Experiment gives MgSe (F-43m) a band gap of 4.05 eV (zinc blende, 300 K). Calculations on zinc-blende magnesium selenide (space group F4̄3m) with DD-r2SCANH with spin-orbit coupling yield a calculated electronic band gap of 4.51 eV.

Calculations on LiCaCuSiS₄ (space group I4̄) with DD-RSH-CAM with spin-orbit coupling yield a calculated electronic band gap of 3.71 eV.

With HSE06, we obtain for K5(O2)Br3 (space group P4/mmm) a calculated electronic band gap of 2.99 eV.

When CaTiO3 (Pnma) is measured, the band gap is 3.5 eV (approximate value). Calculations on cubic calcium titanate with r²SCAN yield a calculated electronic band gap of 2.33 eV.

With HSE06, we obtain for Ga₅Al₁₀Sb₈As₇ (space group C2) a calculated electronic band gap of 1.72 eV.

With HSE06, we obtain for LiZr₂RhIrCuSn₂ (space group P4̄m2) a calculated electronic band gap of 0.30 eV.

Calculations on MgGa(CN₂)₂(OH) (space group Cc) with r2SCANh yield a calculated electronic band gap of 4.59 eV.

Calculations on Rb2I3O8(IO3) (space group P63) with HSEsol yield a calculated electronic band gap of 4.25 eV.